Simulation summary

Compound, Symmetry, System, Functional, E_vac − E_VBM [eV]
RhPoBr, C2/m, "2D sheet, N = 2 layers", BEEF-vdW, 5.3